Crystal & Space group & Case & Theory & ²⁷Al C_Q [MHz] & Local spin population from Voronoi analysis [electrons] \\
\hline
AlN & - & pair made of a B dopant on an Al site and a Zr dopant on an Al site, charge 0, spin 1/2, about C1 symmetry, nucleus: Al with 4 N at 1.87 to 1.91 Å, 3.03 Å from the atom with the most spin & PBEsol on HSE06 geometries & -3.01 & 0.017 \\
alpha-Al2O3 & R-3c & Y on Al's site next to a vacancy of O, charge -1, spin 1/2, about C1 symmetry, nucleus: Al with 5 O at 1.88 to 2.07 Å, 2.87 Å from the atom with the most spin & DD-PBE0 on HSE06 geometries & -11.7 & 0.159 \\